Calculated properties

[r2SCAN+rVV10] monoclinic (P21/c) Hf0.5Zr0.5O2 with Eu on 12.5% of the cation sites and compensating vacancies on 3.12% of the O sites, stress-free, one quasi-random Hf14Zr14Eu4O62 cell: ⟨ε^S⟩, static relative permittivity = 18.5, minimum principal static dielectric constant (clamped, constant strain) = 15.8, intermediate principal static dielectric constant (strain-clamped) = 19.1, highest principal static relative permittivity at constant strain = 20.6
[r2SCAN] monoclinic (P21/c) ZrO2 with Al on 6.25% of cation sites and Cl on 3.12% of anion sites, zero stress, one Zr30Al2O62Cl2 special quasirandom structure (SQS): ⟨ε^S⟩, static relative permittivity = 19.8, minimum principal static dielectric constant (clamped, constant strain) = 16.8, intermediate principal static dielectric constant (strain-clamped) = 20.6, highest principal static relative permittivity at constant strain = 22.0
[r2SCAN] t-HfO2 (space group P42/nmc) with 3.12% Ca on cation sites, 1.56% compensating V_O and 3.12% uncompensated V_O, each per O site, zero stress, one Hf31CaO61 special quasirandom structure (SQS) (remark: the same calculation in r2SCAN+rVV10 missed its lab check; the tetragonal cell is distorted, and is tetragonal only on average): ⟨ε^S⟩, static relative permittivity = 35.4, minimum principal static dielectric constant (clamped, constant strain) = 19.5, intermediate principal static dielectric constant (strain-clamped) = 38.5, highest principal static relative permittivity at constant strain = 48.1
[HSE06] HfO2 in the tetragonal P42/nmc structure with Ho replacing 18.8% of the cations, charge-balanced by vacancies on 4.69% of the O sites, zero stress, one Hf26Ho6O61 special quasirandom structure (SQS) (remark: the same calculation in r2SCAN+rVV10 missed its lab check; the tetragonal cell is distorted, and is tetragonal only on average; linear only in small fields; nearer to cubic than to tetragonal): ⟨ε^S⟩, static relative permittivity = 27.9, minimum principal static dielectric constant (clamped, constant strain) = 24.9, intermediate principal static dielectric constant (strain-clamped) = 25.6, highest principal static relative permittivity at constant strain = 33.1
[PBEsol] Tm-doped monoclinic ZrO2 (P21/c) with Tm on 6.25% of cation sites and charge-compensating vacancies on 1.56% of O sites, zero stress, one Zr30Tm2O63 special quasirandom structure (SQS): ⟨ε^S⟩, static relative permittivity = 20.3, minimum principal static dielectric constant (clamped, constant strain) = 16.8, intermediate principal static dielectric constant (strain-clamped) = 21.2, highest principal static relative permittivity at constant strain = 22.8
[PBEsol] anatase TiO2 with 1 Y for Ti and 1 interstitial Li in 16 formula units, lowest arrangement found, stress-free, space group P1, the ideal anatase cell's axes a ≤ b, single domain at 0 K and fixed strain (remark: the same calculation in r2SCAN+rVV10 missed its lab check; the cell is polar, so this may be a frozen ferroelectric's response): directionally averaged static relative permittivity ε_r = 52.8, static dielectric constant along a = 61.1, static dielectric tensor component ε_bb = 68.4, static k value in the c direction = 29.0
[r2SCAN] P21/c monoclinic phase of ZrO2 with Si dopants on 3.12% of cation sites and Ce co-dopants on 3.12%, zero stress, one Zr30SiCeO64 special quasirandom structure (SQS): ⟨ε^S⟩, static relative permittivity = 19.9, minimum principal static dielectric constant (clamped, constant strain) = 17.0, intermediate principal static dielectric constant (strain-clamped) = 20.4, highest principal static relative permittivity at constant strain = 22.5
[HSE06] HfO2 in the polar orthorhombic Pca2_1 structure with Mg replacing 3.12% of the cations and O vacancies on 1.56% (compensating) and 1.56% (uncompensated) of the O sites, zero stress, one Hf31MgO62 special quasirandom structure (SQS) (remark: not checked against measurements): ⟨ε^S⟩, static relative permittivity = 20.7, orientationally averaged ε_∞ = 4.49, static dielectric constant along the long a axis at fixed strain = 18.1, static dielectric tensor component ε_22 at constant strain = 22.0, static dielectric constant parallel to the polarization axis c at constant strain = 22.0
[HSE06] tetragonal (P42/nmc) HfO2 with Sr on 3.12% of the cation sites and Nb on 6.25% of the cation sites, stress-free, one quasi-random Hf29Nb2SrO64 cell (remark: the same calculation in r2SCAN+rVV10 missed its lab check; the tetragonal cell is distorted, and is tetragonal only on average): ⟨ε^S⟩, static relative permittivity = 29.0, minimum principal static dielectric constant (clamped, constant strain) = 22.0, intermediate principal static dielectric constant (strain-clamped) = 30.8, highest principal static relative permittivity at constant strain = 34.1
[PBEsol] (Mg, Ta) co-doped BaZrO3 perovskite (1 Mg and 2 Ta on Zr sites per 8 f.u.), most stable ordering found, relaxed to zero stress, space group P4/m, pc axes ordered a ≤ b ≤ c, single domain at 0 K, clamped lattice (remark: the same calculation in r2SCAN+rVV10 missed its lab check): directionally averaged static relative permittivity ε_r = 57.0, static dielectric constant along a = 54.9, static dielectric tensor component ε_bb = 58.0, static k value in the c direction = 58.0
[r2SCAN+rVV10] P21/c monoclinic phase of HfO2 with Y dopants on 6.25% of cation sites and P co-dopants on 6.25%, zero stress, one Hf28Y2P2O64 special quasirandom structure (SQS): ⟨ε^S⟩, static relative permittivity = 17.0, minimum principal static dielectric constant (clamped, constant strain) = 14.3, intermediate principal static dielectric constant (strain-clamped) = 16.6, highest principal static relative permittivity at constant strain = 20.1
[PBEsol] Sr+W co-substituted HfO2 with the tetragonal P42/nmc structure (cation-site fractions: 3.12% Sr, 3.12% W), zero stress, one Hf30SrWO64 special quasirandom structure (SQS) (remark: the same calculation in r2SCAN+rVV10 missed its lab check; the tetragonal cell is distorted, and is tetragonal only on average; linear only in small fields): ⟨ε^S⟩, static relative permittivity = 37.8, minimum principal static dielectric constant (clamped, constant strain) = 21.8, intermediate principal static dielectric constant (strain-clamped) = 41.9, highest principal static relative permittivity at constant strain = 49.7
[LDA] Eu-doped monoclinic ZrO2 (P21/c) with Eu on 6.25% of cation sites and charge-compensating vacancies on 1.56% of O sites, zero stress, one Zr30Eu2O63 special quasirandom structure (SQS): ⟨ε^S⟩, static relative permittivity = 19.2, minimum principal static dielectric constant (clamped, constant strain) = 16.2, intermediate principal static dielectric constant (strain-clamped) = 19.8, highest principal static relative permittivity at constant strain = 21.7
[r2SCAN+rVV10 with PBEsol's Born charges and ε∞] PbTiO3 with the perovskite structure, (111) film, 0% equibiaxial in-plane strain, Cm phase, pseudocubic axes labelled so that a ≤ b ≤ c, single-domain at 0 K and fixed strain (remark: this method missed its lab check; the cell is polar, so this may be a frozen ferroelectric's response): directionally averaged static relative permittivity ε_r = 245, total (electronic + ionic) out-of-plane dielectric constant = 180, static dielectric constant along a = 351, static dielectric tensor component ε_bb = 351, static k value in the c direction = 32.9
[LDA] anatase TiO2 with zinc replacing 1 of the titanium atoms and 1 zinc interstitial in every 16 formula units, lowest-energy ordering located, σ = 0, SG Pmm2, ideal anatase setting with a ≤ b, monodomain, 0 K, fixed strain (remark: the same calculation in r2SCAN+rVV10 missed its lab check; functionals give different space groups; the cell is polar, so this may be a frozen ferroelectric's response): directionally averaged static relative permittivity ε_r = 59.5, static dielectric constant along a = 90.8, static dielectric tensor component ε_bb = 61.8, static k value in the c direction = 26.0
[PBEsol] tetragonal (P42/nmc) ZrO2 with Sr on 6.25% of the cation sites and Nb on 12.5% of the cation sites, stress-free, one quasi-random Zr26Nb4Sr2O64 cell (remark: the same calculation in r2SCAN+rVV10 missed its lab check; the tetragonal cell is distorted, and is tetragonal only on average; linear only in small fields): ⟨ε^S⟩, static relative permittivity = 36.2, minimum principal static dielectric constant (clamped, constant strain) = 20.9, intermediate principal static dielectric constant (strain-clamped) = 40.6, highest principal static relative permittivity at constant strain = 47.1
[r2SCAN] Ba,Ta-codoped polar orthorhombic ZrO2 (Pca2₁) with 6.25% Ba and 12.5% Ta on the cation sites, zero stress, one Zr26Ta4Ba2O64 special quasirandom structure (SQS): ⟨ε^S⟩, static relative permittivity = 29.2, static dielectric constant along the long a axis at fixed strain = 24.9, static dielectric tensor component ε_22 at constant strain = 32.3, static dielectric constant parallel to the polarization axis c at constant strain = 30.3
[HSE06] Ba+W co-substituted Hf0.5Zr0.5O2 with the tetragonal P42/nmc structure (cation-site fractions: 6.25% Ba, 6.25% W), zero stress, one Hf14Zr14Ba2W2O64 special quasirandom structure (SQS) (remark: the same calculation in r2SCAN+rVV10 missed its lab check; the tetragonal cell is distorted, and is tetragonal only on average): ⟨ε^S⟩, static relative permittivity = 33.7, minimum principal static dielectric constant (clamped, constant strain) = 23.4, intermediate principal static dielectric constant (strain-clamped) = 37.5, highest principal static relative permittivity at constant strain = 40.1
[PBEsol] P42/nmc-phase Hf0.5Zr0.5O2 whose cation sites are 6.25% Sc and whose anion sites are 3.12% H, zero stress, one Hf15Zr15Sc2O62H2 special quasirandom structure (SQS) (remark: the same calculation in r2SCAN+rVV10 missed its lab check): ⟨ε^S⟩, static relative permittivity = 57.7, minimum principal static dielectric constant (clamped, constant strain) = 19.5, intermediate principal static dielectric constant (strain-clamped) = 75.9, highest principal static relative permittivity at constant strain = 77.8
[HSE06] tetragonal (P42/nmc) HfO2 with Ca on 6.25% of the cation sites and Nb on 12.5% of the cation sites, stress-free, one quasi-random Hf26Nb4Ca2O64 cell (remark: the same calculation in r2SCAN+rVV10 missed its lab check; the tetragonal cell is distorted, and is tetragonal only on average; the cell is held, and may deform if free): ⟨ε^S⟩, static relative permittivity = 49.4, minimum principal static dielectric constant (clamped, constant strain) = 18.6, intermediate principal static dielectric constant (strain-clamped) = 42.7, highest principal static relative permittivity at constant strain = 86.9
[r2SCAN+rVV10 with PBEsol's Born charges and ε∞] KNbO3 with the perovskite structure, (111) film, 0% equibiaxial in-plane strain, Cm phase, pseudocubic axes labelled so that a ≤ b ≤ c, single-domain at 0 K and fixed strain (remark: this method missed its lab check; functionals give different space groups; the cell is polar, so this may be a frozen ferroelectric's response): directionally averaged static relative permittivity ε_r = 43.1, total (electronic + ionic) out-of-plane dielectric constant = 48.9, static dielectric constant along a = 50.4, static dielectric tensor component ε_bb = 39.4, static k value in the c direction = 39.4
[HSE06] monoclinic (P21/c) HfO2 with La on 12.5% of the cation sites and F on 6.25% of the anion sites, stress-free, one quasi-random Hf28La4O60F4 cell: ⟨ε^S⟩, static relative permittivity = 18.5, minimum principal static dielectric constant (clamped, constant strain) = 16.5, intermediate principal static dielectric constant (strain-clamped) = 18.1, highest principal static relative permittivity at constant strain = 20.8
[r2SCAN+rVV10 with PBEsol's Born charges and ε∞] rutile TiO2 codoped with 2 Sc_Ti and 1 Mo_Ti per 16 f.u., energetically lowest arrangement found, zero-stress geometry, Fmm2, a_rutile ≤ b_rutile, monodomain at 0 K, strain-clamped (remark: this method missed its lab check; the rutile cell can't hold a distortion that may lower it; a very soft mode makes the permittivity uncertain along one axis; functionals disagree over twofold along one direction; functionals give different space groups; the cell is polar, so this may be a frozen ferroelectric's response; undoped rutile TiO2 comes out much too soft): directionally averaged static relative permittivity ε_r = 360, static dielectric constant along a = 281, static dielectric tensor component ε_bb = 281, static k value in the c direction = 520
[r2SCAN+rVV10 with PBEsol's Born charges and ε∞] rutile TiO2 with 3 Ta for Ti and 1 Li for Ti in 16 formula units, lowest arrangement found, stress-free, space group Cm, the ideal rutile cell's axes a ≤ b, single domain at 0 K and fixed strain (remark: this method missed its lab check; the rutile cell can't hold a distortion that may lower it; functionals disagree on how polar it is; the cell is polar, so this may be a frozen ferroelectric's response; undoped rutile TiO2 comes out much too soft): directionally averaged static relative permittivity ε_r = 214, static dielectric constant along a = 174, static dielectric tensor component ε_bb = 174, static k value in the c direction = 294